* Si, pair made of a substitutional aluminum dopant and a substitutional sulfur dopant, charge 0, spin 1/2, about Cs symmetry, nucleus: Si with 4 Si at 2.35 to 2.36 Å, 3.65 Å from the atom with the most spin, mean of 2 alike: DD-PBE0 on HSE06 geometries (remark: the isotropic part lacks core polarization) ²⁹Si isotropic hyperfine coupling constant -30.0 MHz, anisotropic HF interaction constant b for ²⁹Si (defined by A∥ = a + 2b) -1.82 MHz